Computed values

compound & symmetry & theory & electric field gradient Vzz at Ba [×10²¹ V/m²] & η of the EFG at Ba & modulus of the barium nuclear quadrupole coupling e²Qq/h [MHz] & maximum barium nuclear quadrupole resonance (NQR) frequency [MHz] \\
\hline
Ba1 Bi15 O48 Ti12 & P1 & r2SCAN meta-GGA & -5.97 & 0.54 & 34.1 & 17.8 \\